Simulation summary

crystal; symmetry; theory; N(E) within ~0.2 eV of EF [states/eV per atom]; direction-averaged Drude plasma frequency [eV]; basal-plane Drude plasma energy ħω_p [eV]; Drude plasma energy ħω_p along the c axis [eV]; direction-averaged ρλ [10⁻¹⁶ Ω m²]; product of resistivity and electron mean free path in the ab plane [10⁻¹⁶ Ω m²]
ZnAl₂Ba₃; #123; PBEsol; 0.791; 3.985; 4.156; 3.618; 16.83; 15.02